DFT results

1. Sr2N2F (No. 15): r²SCAN+D3(BJ)+SOC density of states within about 0.2 eV of the Fermi level 0.300 states/eV per atom
2. Pd2TiCa (No. 123): DFT-PBEsol (remark: without LO-TO splitting) highest zone-center phonon 240 cm-1
3. SnAu2MgCa (No. 119): SevenNet-0 (machine-learned potential) formation energy -0.62 eV/atom
4. In2CuLiTe4 (No. 121): r²SCAN+D3(BJ)-ATM (remark: doubtful) mean electronic relative permittivity 8.953, long-wavelength refractive index (mean over directions) 2.992